Simulation summary

| crystal | case | functional | remark | result |
|---|---|---|---|---|
| MoOCl* dissociation to MoCl* + O* at the (111) surface of molybdenum | - | RPBE//rev-vdW-DF2 | this method puts whole depositions too far uphill | reaction energy relative to isolated adsorbed species, without coadsorbate interactions 0.21 eV |
| In-Zn-O in the amorphous phase (In:Zn at. ratio 1:3) | O atom (bonded to 2 In and 2 Zn at 1.95 to 2.22 Å), quenched sample no. 1, free of defects | LAK on r2SCAN geometries | such values missed their lab check; a learned potential made the glass | electric quadrupole coupling constant C_Q of the O-17 nucleus -1.71 MHz |
| diamond (C) | substitutional Se impurity, q = +2, n<sub>def</sub> = 1 × 10²⁰ cm⁻³, no scattering by free carriers | PBEsol (partly with r2SCAN force constants) + T-matrix and Boltzmann transport | the same calculation in r2SCAN missed its lab check on dopants that give free carriers; from a small supercell, whose images affect the defect strongly | loss of lattice thermal conductivity (LTC) at room temperature 75 %; excess thermal resistivity at room temperature 1.3 m K/kW |
| the gas-phase dissociative electron attachment e⁻ + CF3CHFCF3 → CF3CHF⁻ + CF3 | parent molecule: 1,1,1,2,3,3,3-heptafluoropropane | PBE0-D3(BJ)//ωB97X-D3(BJ) | not checked against measurements | thermodynamic threshold energy at 0 K 2.44 eV |
| Cu monomer on Co(0001) with a quarter of the first-layer atoms replaced by Cr | - | RPBE | the same calculation in r2SCAN+rVV10 missed its lab check on metal adatoms; the added element's arrangement is assumed | adatom adsorption energy, E<sub>ads</sub> = E(slab+atom) − E(slab) − E(atom) -2.719 eV |
| the aqueous equilibrium [Cu(HSO4)(H2O)3] ⇌ [Cu(SO4)(H2O)2]⁻ + H2O + H⁺ | ligand, in any protonation state: sulfate | PBE0-D3(BJ)/SMD//B3LYP-D4 with 12 explicit outer waters | the same calculation in ωB97M-V/SMD missed its lab check; the method's mean absolute error on like measurements is 2.2 log units; a species often fell apart among outer waters | pKa value at 25 °C -0.4 |
| gas-phase reaction MoCl(NMe2)4 → Mo(NMe2)4 + Cl | - | r2SCAN-D4//PBE0-D3(BJ) | the functionals disagree widely | bond dissociation enthalpy at 298 K 325.4 kJ mol⁻¹ |
| junction with 7 atomic layers of bcc W(110) sandwiched between two bcc Mo(110) electrodes | bottom-up layer order, up to 0.4% applied strain, close-packed rows parallel | DFT-PBEsol | the same calculation in r2SCAN missed its lab check; an idealized interface | W<sub>ad</sub> of the W/upper Mo interface 6.70 J/m2 |